Computed values

r²SCAN run on BeSiN2 (Pmc21) finished: K_0 = 243 GPa
GGA-PBE run on MnS3 (Im-3) finished: average volume per atom = 15.4 Å³ per atom
r2SCAN+rVV10 run on KInSn2S6 (P1) finished: average volume per atom = 27.3 Å³ per atom
r2SCAN+U run on TlVMoCl6 (P3m1) finished: heat of formation = -1.37 eV per atom
r²SCAN run on rock salt LaO (Fm-3m) finished: calculated energy band gap = 0.00 eV [expt.: band gap = 0 eV (NaCl type, metallic, no gap)]
r²SCAN run on FeNiSi2 (P21) finished: mass per unit volume = 6.59 g/cm^3, E_compound − E_competing phases = -4 meV atom⁻¹, atomization energy per atom = 5.05 eV per atom, density of states at the Fermi level = 0.10 per eV per atom
r²SCAN run on EuSO4 (F-43m) finished: largest local moment = 6.91 μ_B, μ_0M_s = 0.91 T, E(lowest non-FM order) − E(FM) = 1 meV per magnetic atom
GGA-PBE run on CoBe5 (F-43m) finished: magnetization M = 0.00 μB per atom
r²SCAN run on CeRu3Si2 (P6/mmm), no spin finished: heat of formation = -0.69 eV per atom
r2SCAN+rVV10 run on BaCuBi (P63/mmc) finished: mass per unit volume = 7.50 g/cm^3, E_compound − E_competing phases = 62 meV atom⁻¹, atomization energy per atom = 3.64 eV per atom
r²SCAN run on KMgP (P4/nmm) finished: mass per unit volume = 2.10 g/cm^3, E_compound − E_competing phases = -167 meV atom⁻¹, atomization energy per atom = 2.79 eV per atom
r²SCAN run on SrFe2O2S2 (P-3m1) finished: largest local moment = 3.27 μ_B, μ_0M_s = 0.00 T, E(lowest non-FM order) − E(FM) = -304 meV per magnetic atom
derived from HSE06 under pressure (with r2SCAN+rVV10's cells and pressures) run on K2NaSe2Br (P63/mmc) finished: abs(∂E_g/∂ln V) (HSE06) = 0.74 eV
r²SCAN run on Na2AgI4 (Cm) finished: heat of formation = -0.92 eV per atom
r²SCAN run on K3PtO2 (C2/m) finished: mass per unit volume = 4.40 g/cm^3, E_compound − E_competing phases = 20 meV atom⁻¹, atomization energy per atom = 3.41 eV per atom
a study of an altermagnet's splitting in HSE06 (with r2SCAN+U's k-mesh correction) run on CrClF2 (I41/amd) finished: average altermagnetic spin splitting (HSE06) = 0.063 eV